Calculated properties

| compound | case | functional | remark | change in apparent activation energy relative to the clean surface, both measured from the gas phase [eV] |
|---|---|---|---|---|
| the reaction HF* → F* + H* on Mo(110) precovered with 11.6 C per nm² | 1.12 nm² cell | r2SCAN+rVV10//rev-vdW-DF2 | the same calculation in rev-vdW-DF2 missed its lab check on clean surfaces' barriers; the layer has a lower arrangement that the search missed; the surface itself rearranges; counts from the reactant's rearranged layer; the search may have missed a lower arrangement of the layer; may include a further rebuilding of the surface | 0.11 |
| the reaction RhCp(CO)2* + O* → Rh(cyclo[CCHCHCHCH])(CO)2* + OH* on Rh(111) precovered with 5.1 O per nm² | 1.57 nm² cell | optB88-vdW//rev-vdW-DF2 | the same calculation in rev-vdW-DF2 missed its lab check on clean surfaces' barriers; the clean surface's cell may differ in width; it binds differently on the clean surface | 1.64 |
| dissociation of adsorbed NH3 into adsorbed NH2 and H on C2H5-precovered Ru(10-15) (5.9 C2H5 per nm²) | 1.35 nm² surface supercell | RPBE//rev-vdW-DF2 | the layer has a lower arrangement that the search missed; the layer rearranges into a higher form than its reference, and a lower one may exist; the search may have missed a lower arrangement of the layer | 1.10 |
| reaction H2* → 2 H* on Ir(111) precovered with 2.5 (MeCp) per nm² | 1.61 nm² surface supercell | optB88-vdW//rev-vdW-DF2 | the same calculation in rev-vdW-DF2 missed its lab check on clean surfaces' barriers; the saddle is mainly another motion than the bond's breaking; the clean surface's cell may differ in width; the clean surface's value is doubtful | 0.31 |